Simulation summary

RuAl(110)/TiRe(110) interface
functional: r²SCAN+rVV10
W_sep: 6.00 J/m²
shortest film–substrate distance: 2.59 Å
Φ(RuAl) − Φ(TiRe): -0.0114 eV

bilayer of MgI2
functional: r²SCAN+rVV10
work of separation W_sep: 0.181 J/m²
interlayer shear force constant per unit area: 8.28 GPa/nm
interlayer gap measured between outermost atom centers: 3.56 Å